DFT results

According to HSE06, V5W3Pd4 (#107) (I4mm order with 67% unlike pairs) has an electronic DOS in a window of about ±0.4 eV centered on the Fermi energy of 0.513 states/eV per atom. At the LDA level, Al2SbAs (#187) shows an electronic DOS in a window of about ±0.4 eV centered on the Fermi energy of 0.343 states/eV per atom. At the HSE06 level, PtAsS (#198) (on the lattice of PtSbS) shows a theoretical Eg of 0.00 eV. At the PET-OMat-S (machine-learned potential) level, In4N2AsSb (P-4m2) (+0.5% uniaxial strain along [100]) shows a volume per atom of 23.5 Å^3/atom. At the HSE12s level, FePt3 (#139) (+1.5% biaxial strain in the (001) plane, other dimensions held) shows an electronic DOS in a window of about ±0.2 eV centered on the Fermi energy of 0.538 states/eV per atom, a spin polarization ratio near the Fermi energy of -49.51 % and a largest local magnetic moment (spin contribution) of 3.929 μ_B. In experiments on unstrained FePt3 (Cu3Au type, Pm-3m), the ordered moment is 3.3 μB (for Fe, atomically ordered, neutron diffraction). According to LAK, Ta3W2Al6 (Cmmm) (remark: doubtful: it includes the strain energy of another functional's geometry) has an E_form of -0.14 eV/atom. According to HSE06, Ca3ZnTaNbO9 (#156) has a volume per atom of 12.7 Å^3/atom. At the RPA@r2SCAN level, Ir5GaAl4 (#123) shows an E_form of -0.87 eV/atom. According to HSE06, NaHgS (#12) has a theoretical direct gap Eg,dir of 2.940 eV and a hole effective mass (harmonic mean over directions) of 0.806 m0. At the PBEsol level, Fe2PtAl3 (#123) (+2% uniaxial strain along [100]) shows an electronic DOS in a window of about ±0.2 eV centered on the Fermi energy of 0.704 states/eV per atom, a spin polarization ratio near the Fermi energy of -43.56 %, a largest local magnetic moment (spin contribution) of 0.296 μ_B, a strain energy per atom of 1.440 meV/atom and a uniaxial stress (+ tensile, − compressive) of 2.009 GPa. According to r2SCAN, BeAg2GeSe4 (Ama2) has an E_form of -0.29 eV/atom. According to r2SCAN+D3(BJ), Nb3VTe8 (#187) has an electronic DOS in a window of about ±0.4 eV centered on the Fermi energy of 0.458 states/eV per atom, a spin polarization ratio near the Fermi energy of -7.29 %, a shear modulus (VRH average) of 22.80 GPa, an isotropic Young's modulus in the Voigt–Reuss–Hill (VRH) scheme of 56.53 GPa, an elastic stiffness c11 of 99.19 GPa and an elastic stiffness c12 of 31.09 GPa.